Computed values

Compound	Symmetry	System	Method	Remark	Result
Co1 Pd1 Si1	P4/nmm, tetragonal	Ge incorporated on the Si sublattice, 1 in 8	MS1	-	density of states within about 0.4 eV of the Fermi level 0.752 states/eV per atom
Co2 Fe6 Ni3 Pd1	P2/m, monoclinic	Ru incorporated on the Co sublattice, 1 in 4	HSE	-	density of states within about 0.4 eV of the Fermi level 0.418 states/eV per atom; spin polarisation near the Fermi level -44.53 %; net spin moment of the cell 47.79 μB; largest spin moment on one atom 3.308 μB
As1 Nb3 Te3	P6_3/m, hexagonal	Pb incorporated on the As sublattice, 1 in 6	optB88-vdW	-	density of states within about 0.4 eV of the Fermi level 0.467 states/eV per atom
ScFeAl5	P4/mmm	Mo substituting for Fe, 1 in 4	OFR2	-	density of states within about 0.4 eV of the Fermi level 0.472 states/eV per atom
Ca4MgAu	F-43m	In substituting for Mg, 1 in 4	GGA-PBEsol	-	density of states within about 0.4 eV of the Fermi level 0.903 states/eV per atom
Rh4 Si2 Y1	P4_2/mnm, tetragonal	neutral vacant Y site, 28-atom cell	r²SCAN	-	density of states within about 0.4 eV of the Fermi level 0.688 states/eV per atom
Ga1 La2 Rh3 Si4	P-4m2, tetragonal	neutral Si interstitial, 30-atom cell	r²SCAN	-	density of states within about 0.4 eV of the Fermi level 0.433 states/eV per atom
Mn4 Ta1 Zn1	F-43m, cubic	neutral Zn-on-Ta antisite defect, 24-atom cell	SCAN+rVV10	doubtful	density of states within about 0.4 eV of the Fermi level 0.900 states/eV per atom; net spin moment of the cell 14.92 μB; largest spin moment on one atom 1.207 μB